Computed values

compound, symmetry, case, functional, result, observed
Bi4ThO12, P-31m, (0001) surface, r2SCAN+rVV10, semilocal ionisation energy 9.14 eV; semilocal electron affinity 7.60 eV, -
hcp Ir, P63/mmc, (0001) surface, r²SCAN, surface energy 2.4 J/m², -
MgCoCrO4(110) slab, Imma, -, r²SCAN, adsorption energy of H2O on a metal or metalloid ion -0.87 eV; adsorption energy of CO on a metal or metalloid ion -1.05 eV; adsorption energy of CO on a metal or metalloid ion less that of H2O -0.19 eV, -
RbSb, P212121, -, HSE, computed least direct gap 1.13 eV; computed band gap with spin-orbit coupling 1.09 eV, band gap 0.88 eV
CdBeTe2(102) slab, I-42d, -, r2SCAN+rVV10, surface energy 0.5 J/m², -
Ga4SiS8, F-43m, -, r2SCAN+rVV10, formation energy -0.6 eV per atom, -
Ba2FeS4, P21/m, -, r2SCAN+rVV10, shear modulus 19 GPa; Young's modulus 48 GPa, -
NaMoO3F, P21/m, -, r²SCAN, net magnetic moment 0.0 μB per atom, -
MgCu2-type ScNi2(100) slab, -, spin-restricted, r²SCAN, surface energy 2.0 J/m², -
Li12Ag12Cu10Se3I32, P2, -, r2SCAN+rVV10, formation energy -0.6 eV per atom, -
Sr2Pt2In(11-1) slab, C2/c, -, r2SCAN+rVV10, surface energy 0.9 J/m², -
normal spinel magnesium gallate, -, -, r²SCAN, net magnetic moment 0.0 μB per atom, -